Calculated properties

We ran DD-PBE0 on HSE06 geometries on interstitial Os in diamond cubic Si (space group Fd-3m) (charge -1, spin 1/2, about D2d symmetry, nucleus: Si with 4 Si at 2.35 to 2.38 Å and 1 Os at 2.70 Å, 2.7 Å from the atom with the most spin, mean of 4 alike) and found that its net unpaired spin inside the atomic Voronoi polyhedron is 0.014 electrons.
When a nickel dopant on a hafnium site in monoclinic HfO2 (charge +2, spin 1, about C1 symmetry, nucleus: Hf with 7 O at 2.02 to 2.33 Å, 2.33 Å from the atom with the most spin) is calculated with PBEsol on HSE06 geometries (remark: a lower, rearranged state exists), the net unpaired spin inside the atomic Voronoi polyhedron is -0.015 electrons.
We ran hybrid DFT (HSE06) on a titanium interstitial defect in 4H-SiC (4H polytype, charge +3, spin 1/2, about Cs symmetry, nucleus: Si with 4 C at 1.77 to 2.13 Å and 1 Ti at 2.23 Å, 2.23 Å from the atom with the most spin) and found that its net unpaired spin inside the atomic Voronoi polyhedron is 0.037 electrons, its p-orbital spin population in the atom's PAW sphere is 0.005 electrons and its Nd↑ − Nd↓ in the atom's PAW sphere is 0.015 electrons.